Computed values

* monoclinic hafnium dioxide, Si-Lu pair (Si_Hf–Lu_Hf), charge 0, spin 1/2, about C1 symmetry, nucleus: O with 3 Hf at 2.11 to 2.16 Å and 1 O at 2.12 Å, with the most spin: DD-PBE0 on HSE06 geometries (remark: a lower, rearranged state exists) ¹⁷O isotropic hyperfine coupling constant -72.7 MHz, axial component of the ¹⁷O hyperfine tensor, (A∥ − A_iso)/2 -79.4 MHz, ¹⁷O NQCC -6.73 MHz, Voronoi spin population of the atom 0.482 electrons
* monoclinic ZrO2 (P21/c), Ni on Zr's site, charge -2, spin 1, about C1 symmetry, nucleus: O with 2 Zr at 2.00 to 2.03 Å and 1 Ni at 2.04 Å, 2.04 Å from the atom with the most spin: HSE06 ¹⁷O isotropic hyperfine coupling constant -19.7 MHz, axial component of the ¹⁷O hyperfine tensor, (A∥ − A_iso)/2 -5.44 MHz, ¹⁷O NQCC -0.86 MHz, electric field gradient asymmetry parameter 0.60, Voronoi spin population of the atom 0.053 electrons, l = 0 projected spin population in the atom's PAW sphere 0.005 electrons